First-principles data

With r²SCAN, we obtain for KCoAs in P4/nmm, tetragonal a D_calc of 3.55 g cm⁻³, a cohesive energy of the solid of 3.14 eV/atom and a D(EF) of 0.575 per eV per atom.